crystal	space group	method	Ba-5d N(E_F) per eV per Ba atom	Pt-5d N(E_F) per eV per Pt atom	Ga-4s N(E_F) per eV per Ga atom	Ga-4p N(E_F) per eV per Ga atom
orthorhombic BaPt3Ga5	Cmcm, orthorhombic	r2SCAN	0.44	0.24	0.059	0.32